{"formula": "Ga2Zn2LuSr", "sg": "P-3m1", "xc": "LDA", "density of states N(E) averaged over approximately EF ± 0.2 eV [states/eV per atom]": 0.392}
{"formula": "TaNi2B2", "sg": "I4/mmm", "xc": "r2SCAN+rVV10", "density of states N(E) averaged over approximately EF ± 0.2 eV [states/eV per atom]": 0.549}
{"formula": "Mo4InC2As", "sg": "P-6m2", "xc": "r2SCAN", "density of states N(E) averaged over approximately EF ± 0.2 eV [states/eV per atom]": 0.571}
{"formula": "Mg6LaHf", "sg": "P4/mmm", "xc": "r2SCAN-L", "density of states N(E) averaged over approximately EF ± 0.2 eV [states/eV per atom]": 0.529}
{"formula": "3R-NbS2", "sg": "R3m", "case": "+4.5% shear strain between [11-20] and [0001]", "xc": "HSE12s", "density of states N(E) averaged over approximately EF ± 0.2 eV [states/eV per atom]": 0.792, "average band velocity magnitude at EF [10⁵ m/s]": 2.565}
{"formula": "CaSc2Au3", "sg": "P4/mmm", "case": "on the lattice of CaY2Au3", "xc": "WC", "density of states N(E) averaged over approximately EF ± 0.2 eV [states/eV per atom]": 0.778}
{"formula": "GaIrRuCa2Si", "sg": "Pmm2", "case": "sheared by +2.25% between the [010] and [100] axes", "xc": "HSE06", "density of states N(E) averaged over approximately EF ± 0.2 eV [states/eV per atom]": 0.177, "total energy per atom referenced to zero strain [meV atom⁻¹]": 2.638, "shear stress [GPa]": 1.804}
{"formula": "TaW3", "sg": "Immm", "xc": "r2SCAN", "density of states N(E) averaged over approximately EF ± 0.2 eV [states/eV per atom]": 0.340, "average band velocity magnitude at EF [10⁵ m/s]": 8.053, "directionally averaged bare plasma frequency [eV]": 6.567, "bulk resistivity × MFP, directional mean [10⁻¹⁶ Ω m²]": 10.91}
{"formula": "HfAlC2", "sg": "P4/mmm", "case": "+2.4% uniaxial strain along [001], other dimensions held", "xc": "SCAN", "density of states N(E) averaged over approximately EF ± 0.2 eV [states/eV per atom]": 0.588, "average band velocity magnitude at EF [10⁵ m/s]": 4.535, "total energy per atom referenced to zero strain [meV atom⁻¹]": 6.262, "tension-positive uniaxial stress [GPa]": 7.647}
{"formula": "Sn2Al2Mg4CaSr", "sg": "Amm2", "xc": "r2SCAN", "density of states N(E) averaged over approximately EF ± 0.2 eV [states/eV per atom]": 0.247}
{"formula": "CdZrZn2", "sg": "P4/mmm", "xc": "LDA", "density of states N(E) averaged over approximately EF ± 0.2 eV [states/eV per atom]": 0.459, "average band velocity magnitude at EF [10⁵ m/s]": 6.085}
{"formula": "Ir2Si", "sg": "P-62m", "xc": "HSE06", "density of states N(E) averaged over approximately EF ± 0.2 eV [states/eV per atom]": 0.584}
{"formula": "WRuIr2", "sg": "Amm2", "xc": "HSE03+SOC", "density of states N(E) averaged over approximately EF ± 0.2 eV [states/eV per atom]": 0.337}
{"formula": "Sc2CuPd", "sg": "Fm-3m", "xc": "PBEsol", "density of states N(E) averaged over approximately EF ± 0.2 eV [states/eV per atom]": 0.716, "average band velocity magnitude at EF [10⁵ m/s]": 4.979, "GH [GPa]": 39.86, "aggregate Young's modulus Y (VRH) [GPa]": 106.8, "elastic stiffness coefficient c11 [GPa]": 150.4, "elastic stiffness coefficient c12 [GPa]": 91.82}
{"formula": "CuNb3", "sg": "Pm-3n", "xc": "r2SCAN", "density of states N(E) averaged over approximately EF ± 0.2 eV [states/eV per atom]": 1.334, "GH [GPa]": 68.11, "aggregate Young's modulus Y (VRH) [GPa]": 181.1, "elastic stiffness coefficient c11 [GPa]": 311.1, "elastic stiffness coefficient c12 [GPa]": 110.2, "elastic stiffness coefficient c44 [GPa]": 52.26}
{"formula": "InSr3O", "sg": "Pm-3m", "case": "biaxially strained by -2% in the (001) plane", "xc": "BEEF-vdW", "density of states N(E) averaged over approximately EF ± 0.2 eV [states/eV per atom]": 0.852, "mean in-plane stress (negative in compression) [GPa]": -0.942}